* low-density a-InGaZnO4 (ρ = 4.75 g/cm³), O atom (neighbours Zn at 1.96 Å (which has 3 O), Zn at 2.03 Å (4 O), In at 2.18 Å (6 O), In at 2.37 Å (4 O); 3.49 Å from the defect) at an O vacancy (charge +1; the missing O was bonded to 3 In; nearest metals In at 2.0 Å, In at 2.3 Å, In at 2.4 Å, Ga at 3.3 Å and Ga at 3.7 Å): HSE06 on r2SCAN geometries (remark: a learned potential made the glass; this form is never the stable one in HSE06) site-projected s spin magnetisation (PAW sphere) 0.008 electrons, p contribution to the atom's net spin in its projector augmented-wave (PAW) sphere 0.068 electrons
* gas-phase fragmentation of the TaFCl2⁻ anion to F⁻ and neutral TaCl2: ωB97M-V//ωB97X-D3(BJ) (remark: not checked against measurements; a ground state's spin is unsure) energy of dissociation at 0 K 4.36 eV
* anatase TiO2 with 1 Be for Ti and 2 Ta for Ti in 16 formula units, lowest arrangement found, stress-free, space group P1, the ideal anatase cell's axes a ≤ b: GGA-PBEsol (remark: the same calculation in PBEsol on the r2SCAN+rVV10 structure missed its lab check) a-axis high-frequency permittivity ε∞ 6.43, ε∞ (E ∥ b) 6.37, optical-frequency dielectric constant for E ∥ c 5.88
* a-HfO2 with a surface OH coverage of 6.7 per nm², reaction CH3O3S* + H2O → MeSO3H + OH* at a full inhibitor layer of methanesulfonic acid (bound by MeSO3H + OH* → CH3SO3* + H2O; 4.2 per nm²), A = 1.19 nm², P = 10 Pa: transition-state theory on HSE06-D3(BJ)//r2SCAN+rVV10 (remark: r2SCAN+rVV10 missed its lab check on layers' densities and losses; a higher saddle may lie on the way; an upper limit; one patch of a glass that a learned potential made) Arrhenius Ea of the reaction from the adsorbed state at 250 °C 2.53 eV, log10(k/s⁻¹) from the adsorbed state at 250 °C -11.2, log10 γ (γ = reaction probability per collision) at 250 °C -20.5
* elemental silicon (Si) (space group Fd-3m, No. 227), tensile axis [111], superimposed isotropic tension held at 2 GPa, remaining stresses relaxed, with the hydrostatically expanded crystal as the stress and strain reference: RPBE true stress in tension at 15% strain 15.9 GPa, true stress in tension at 17.5% strain 16.1 GPa, true stress in tension at 20% strain 15.5 GPa
* an α-In2Se3-type monolayer of In2Se3, at -2% biaxial strain, in a form with sixfold metals and the middle anion moved towards a lower metal, on the polar form's lattice: r2SCAN+rVV10 (remark: not checked against measurements) ΔE relative to the polar phase -38.76 meV per 5-atom cell
* clean surface of amorphous Al2O3, reaction AlCl3* + PMe3(g) → AlCl3(PMe3)* at a top Al atom (originally bonded to 3 O), 1.11 nm² supercell: RPBE//r2SCAN+rVV10 (remark: not checked against measurements; a state may be metastable; one patch of a glass that a learned potential made) ligand uptake energy (negative = exothermic) -0.44 eV
* gas-phase reaction Hf(MeCp)2(CH3)2 + B(OH)(OSiH3)2 → Hf(OB(OSiH3)2)(MeCp)(CH3)2 + MeCpH, second reactant: a molecular model of boron's hydroxyl; surface modeled: silica; MeCpH: 1-methylcyclopentadiene: PBE0-D3(BJ)//ωB97X-D3(BJ) (remark: not checked against measurements; part of the path wasn't followed, so the barrier may be higher) ΔH‡(298 K) relative to separated reactants on the singlet surface 72.0 kJ mol⁻¹
* wurtzite aluminium nitride, point defect Sr_Al: r²SCAN Q_Bader(Sr), q = -1 1.38 e
* (100) surface of β-ZrF4 with one ZrF4 unit added, reaction Zr* + F* + SiCl4(g) → ZrCl* + SiFCl3(g) at the added Zr atom (originally bonded to 6 F), 1.54 nm² supercell: RPBE//r2SCAN+rVV10 (remark: not checked against measurements) ligand uptake energy (negative = exothermic) -0.10 eV
* a-SiOₓ (x = 1.75, Si40O70 model), reaction Si-Si + H2O → Si-OH + H-Si of one molecule with one Si-Si bond, at one 2.32 Å bond picked for a low transition state and as typical, with the attacked Si bonded to 3 O and 1 Si, and the leaving Si to 3 O and 1 Si at angles of 103°, 111° and 119° to the bond, in the product: r2SCAN+rVV10 (remark: the glass is a bond-switching model; other bonds change too) Si···Si separation between the attacked centre and the departing atom 2.84 angstrom, distance between the attacked Si and the O of the molecule 1.67 angstrom, separation between the incoming molecule's O and the transferred H 2.16 angstrom, Si···H distance (leaving atom to transferred atom) 1.49 angstrom
* S substituting for Ti at the coincidence interface of C54 TiSi2(001) with Ru(0001), 0.79 nm²/solute atom, surface cells 1:3, twist θ = 29.9°, ε(Ru) = 2% and 1.4%, a < b < c: RPBE (remark: the same calculation in r2SCAN missed its lab check; an idealized interface, with no sites tried inside the Ru; the conductor would break within itself first) Rice-Wang strengthening energy per solute atom (positive = strengthening, negative = embrittling), solute remaining on the TiSi2 surface -3.68 eV
* niobium disilicide (NbSi2) (space group P6222, No. 180), point defect N_Si: RPBE + defect scattering theory (remark: not checked against measurements) orientationally averaged specific residual resistivity (dilute limit) 36.8 μΩ cm per at.%
* gas-phase DI channel e⁻ + VF5 → 2e⁻ + VF4⁺ + F: r2SCAN-D4//ωB97X-D3(BJ) (remark: not checked against measurements) Eth (thermochemical, 0 K) 13.30 eV
* H/Si(001)-(2×1), H-covered everywhere but the reaction site, reaction Si3H8(g) → SiH(SiH3)2* + H* (dissociative adsorption; SiH(SiH3)2 goes to the Ge atom and H to the Si atom) at the two atoms of one dimer (bare Si and bare Ge), 2.36 nm² supercell: RPBE//r2SCAN+rVV10 (remark: not checked against measurements) ΔE_ads before reaction (negative if bound) 0.14 eV, reaction energy with the separated reactants as the zero of energy, to the product -1.32 eV
* bare (110) face of NiAl, C atom (in C2H5; bonded to 3 H and C) of reacted GaEt3 (split into C4H10Ga (on Al and Ni) and C2H5 (on Al and Ni)), areal coverage of 1.08 per square nanometer: PBEsol ΔSCF on r2SCAN+rVV10 geometries (remark: not checked against measurements; other products may be lower) C 1s BE shift referenced to C with 3 H and one C as bonded neighbours in triethylgallium vapour, after addition of the adsorbate-free substrate's work function -0.89 eV
* threefold-coordinated Si atom bonded to two Si and one O, close to the interface of HfO2/SiO2 on Si(001), 0.5 Å into the Si from interface 4, the lower (001) face of Si against SiO2, total charge 0, reaction: Si• + H2 → Si-H + H: r2SCAN + transition-state theory with a kT/h prefactor (remark: one path at one site in one model; the released atom ends up bonded, not free; the same calculation in HSE06 missed its lab check) log10 of the forward rate constant (s⁻¹) from the ZPE-corrected barrier at 125 °C 2.0, log10 of the forward rate constant (s⁻¹) from the ZPE-corrected barrier at 400 °C 6.7
* BN (space group P63mc), slip by 1/3[1-100] on (0001), in the glide set: HSE06 on r2SCAN geometries (remark: not checked against measurements) unstable stacking energy, atoms relaxed only perpendicular to the fault plane 3579 mJ/m², generalised stacking fault energy at complete slip, with relaxation restricted to the normal direction -236 mJ/m²
* perovskite SrTiO3 with 1 Sr replaced by Cd in a supercell of 8 formula units, stress-free, space group C2, pseudocubic axes a ≤ b ≤ c: r2SCAN+rVV10 (remark: not checked against measurements) lattice parameter a 3.885 angstrom, lattice constant b 3.885 angstrom, unit-cell edge length c 3.885 angstrom, V/f.u. 58.62 Å^3, average M–X–M angle between connected octahedra 165.7 degrees
* isolated system of one neutral germanium atom and one neutral barium atom, energies in the center-of-mass system, collision at zero impact parameter, lowest state found: scalar-relativistic r2SCAN (remark: not checked against measurements) minimum internuclear distance at a collision energy of 1000 eV 0.667 angstrom, minimum internuclear distance at a collision energy of 3000 eV 0.4714 angstrom
* the reaction CH3CHC* → CH2CHC* + H* on Mo(110): r2SCAN+rVV10//rev-vdW-DF2 (remark: the same calculation in rev-vdW-DF2 missed its lab check) forward barrier Ea,fwd, referenced to the adsorbed reactant 0.32 eV
* oxidative addition reaction NiCl2 + SiH4 → NiH(SiH3)Cl2 in the gas phase: ωB97X-D3(BJ) (remark: spin-contaminated; a species has a lower, rearranged form; a species is a high-lying singlet, not what would really form) Ni Hirshfeld charge (product) 0.15 e
* pseudomorphic Nb/Ag(111), film thickness 1 ML: r2SCAN+rVV10 electronic work function (EWF) 5.01 eV, minimum interatomic distance between the first monolayer and substrate Ag 2.96 angstrom, Bader charge q per atom, first atomic layer 0.24 e, magnitude of the Hirshfeld spin moment per top-layer atom 0.36 μB, d-band center of the top layer relative to the Fermi level 0.64 eV
* free-standing h-BN monolayer with one B vacancy and one P atom on its surface, activated complex for permeation: r2SCAN+rVV10 distance from the centre plane of the sheet 0.13 angstrom, q_Bader(P) 2.10 e, magnetic moment in the PAW sphere of P 0.05 μB, smallest separation between the guest phosphorus and any nitrogen atom of the host sheet 1.65 angstrom, displacement of the most displaced sheet atom 0.82 angstrom, distortion energy of the sheet 0.52 eV